crystal, case, functional, remark, result
Ga_Si defect near the interface of SiO2 with the polar faces of GaN, "interface 2, GaN (000-1) (N face)/amorphous SiO2, d = 5.7 Å into the SiO2, site bonded to 4 O atoms", HSE06, one site in one model; this method missed its lab check, transition level above valence band of GaN (0/-1) 0.58 eV; transition level below conduction band of GaN (0/-1) 2.63 eV; transition level above valence band of amorphous SiO2 (0/-1) 1.61 eV; transition level below conduction band of amorphous SiO2 (0/-1) 5.86 eV
"H_i near the Si3N4/GaN interface, both polar faces of GaN", "in GaN, 2.3 Å from the Ga-face GaN(0001)/Si3N4 interface (no. 1), bonded to 1 N for q = +1 and 2 Ga for q = -1", r2SCAN, one site in one model; a metastable level in HSE06; the same calculation in HSE06 missed its lab check, transition level above valence band of GaN (0/-1) 1.36 eV
C on Ga's site with added H near the interface of Al2O3 on GaN(0001), "3.3 Å into the GaN from interface 1, the Ga face, (0001), of GaN against Al2O3", HSE06, one site in one model; a metastable level; the passivant doesn't stay bonded at the defect; includes a wider rearrangement of the stack; involves a charge at which the stack's own anions bond to each other; this method missed its lab check, transition level above valence band of GaN (+4/+3) 1.68 eV